Simulation summary

We ran PET-OMat-S (machine-learned potential) on CrGaP (space group P$\bar{6}$2m, No. 189) and found that its bulk modulus K is 146 GPa. When potassium (space group Fm$\bar{3}$m, No. 225) is calculated with PBE+D3(BJ), the bulk modulus K is 4 GPa. Experiment gives K (bcc, Im-3m) a bulk modulus of 3.18 GPa.